DFT results

- an extra H atom in amorphous Ru72B28, mean over cells, at the most stable site: DFT-r2SCAN (remark: a learned potential made the glass) r_min from H to the host 1.83 Å, number of nearest neighbors of H 4.3